DFT results

Formula	Space group	System	Functional	Mean distance to the nearest neighbour [Å]	Distance between the film's outermost nuclei [Å]	Shortest distance between two atoms [Å]
Bi2Mg2Sr(110)	C2/m	9.0 Å thin film	r2SCAN	2.970	7.662	2.841
AlPd8(001)	I4/mmm	7.7 Å thin film	r2SCAN	2.632	5.827	2.576